Calculated properties

| Compound | Space group | Case | Theory | Remark | Highest Γ-point phonon frequency [cm^-1] |
|---|---|---|---|---|---|
| IrPSe | P2_13 | - | HSE06 hybrid DFT | without LO-TO splitting | 431 |
| perovskite LaLuO3 | - | uniaxially strained by +1% along [100] | GGA-PBEsol | without LO-TO splitting | 618 |
| Ti2RuSi2 | Immm | - | HSE06 hybrid DFT | without LO-TO splitting | 517 |
| Zr6NiGa2 | P-62m | at 4 GPa | HSE06 hybrid DFT | without LO-TO splitting | 234 |